Simulation summary

CCSD(T)//ωB97X-D3(BJ) gives the gas-phase dissociative electron attachment e⁻ + Al(vinyl)3 → Al(vinyl)2⁻ + C2H3 (remark: not checked against measurements) a 0 K thermochemical limit for the reaction of 2.76 eV.
B2GP-PLYP-D3(BJ)//ωB97X-D3(BJ) predicts that the gas-phase ion-pair formation e⁻ + GaH3(NHMe2) → GaH2(NHMe2)⁺ + H⁻ + e⁻ (remark: not checked against measurements) has a 0 K thermochemical limit for the reaction of 8.29 eV.
r2SCAN-D4//ωB97X-D3(BJ) gives the gas-phase dissociative ionization e⁻ + GaMe3(OH2) → GaMe2(OH2)⁺ + CH3 + 2 e⁻ (remark: not checked against measurements) a 0 K thermochemical limit for the reaction of 8.20 eV.
PBE0-D3(BJ)//ωB97X-D3(BJ) gives the gas-phase dissociative ionization e⁻ + RhMeF → RhMe + F⁺ + 2 e⁻ (remark: not checked against measurements; a ground state's spin is unsure) a 0 K thermochemical limit for the reaction of 21.15 eV.
ωB97M-V//ωB97X-D3(BJ) gives the gas-phase dissociative ionization e⁻ + GeH(NMe2)2 → GeH(NMe2) + NMe2⁺ + 2 e⁻ (remark: not checked against measurements; a ground state's spin is unsure; the ion is taken intact, though it has a lower isomer) a 0 K thermochemical limit for the reaction of 10.02 eV.
r2SCAN-D4//ωB97X-D3(BJ) gives the gas-phase dissociative ionization e⁻ + GaCl2(NMe2) → GaCl2 + NMe2⁺ + 2 e⁻ (remark: not checked against measurements; a ground state's spin is unsure; the ion is taken intact, though it has a lower isomer) a 0 K thermochemical limit for the reaction of 11.51 eV.
CCSD(T)//ωB97X-D3(BJ) gives ion-pair production in the gas phase (e + LaI2(OH) → LaI(OH)⁺ + I⁻ + e) (remark: not checked against measurements) a 0 K thermochemical limit for the reaction of 6.42 eV.
PBE0-D3(BJ)//ωB97X-D3(BJ) gives the dissociative attachment process e + SbH2I → H + SbHI⁻ in the gas phase (remark: not checked against measurements) a 0 K thermochemical limit for the reaction of 0.84 eV.
r2SCAN-D4//ωB97X-D3(BJ) gives the gas-phase ion-pair formation e⁻ + MoCl2(OMe) → MoCl2⁻ + OCH3⁺ (rearranged) + e⁻ (remark: not checked against measurements) a 0 K thermochemical limit for the reaction of 8.88 eV.
B2GP-PLYP-D3(BJ)//ωB97X-D3(BJ) gives the gas-phase dissociative electron attachment e⁻ + BH2(iPr) → BH2⁻ + iPr (remark: not checked against measurements; a ground state's spin is unsure) a 0 K thermochemical limit for the reaction of 3.92 eV.
B2GP-PLYP-D3(BJ)//ωB97X-D3(BJ) predicts that the gas-phase dissociative electron attachment e⁻ + In(C5Me5)Me → In(C5Me5) + CH3⁻ (remark: not checked against measurements) has a 0 K thermochemical limit for the reaction of 0.25 eV.
CCSD(T)//ωB97X-D3(BJ) gives the reaction SbCl2I(g) + e⁻ → SbCl2(g) + I⁻(g) (remark: not checked against measurements) a 0 K thermochemical limit for the reaction of -0.84 eV.
PBE0-D3(BJ)//ωB97X-D3(BJ) gives the gas-phase dissociative electron attachment e⁻ + Cr(acac)3 → Cr(acac)2 + acac⁻ (acac: acetylacetonato) (remark: not checked against measurements) a 0 K thermochemical limit for the reaction of 0.51 eV.
B2GP-PLYP-D3(BJ)//ωB97X-D3(BJ) gives the gas-phase dissociative electron attachment e⁻ + GeMe3 → GeMe2⁻ + CH3 (remark: not checked against measurements) a 0 K thermochemical limit for the reaction of 1.55 eV.
PBE0-D3(BJ)//ωB97X-D3(BJ) gives the gas-phase dissociative electron attachment e⁻ + RuHF3 → RuHF2 + F⁻ (remark: not checked against measurements; a ground state's spin is unsure) a 0 K thermochemical limit for the reaction of -0.19 eV.
CCSD(T)//ωB97X-D3(BJ) gives the gas-phase dissociative electron attachment e⁻ + AlMe3(CO) → AlMe2(CO) + CH3⁻ (remark: not checked against measurements) a 0 K thermochemical limit for the reaction of 3.10 eV.